First-principles data

At the HISS level, Sn on Zn's site near the interface of amorphous Al2O3 on ZnO(11-20) (2.3 Å from interface 1 on the ZnO side) (remark: one site in one model; the same calculation in HSE06 missed its lab check) shows a (+2/0) charge transition level above the VBM of ZnO of 3.19 eV.